Calculated properties

gaseous SiF(NMe2)3⁺, doublet, cation of: tris(dimethylamino)fluorosilane; ωB97X-D3(BJ); widest angle at silicon between two Si–N bonds: 113 °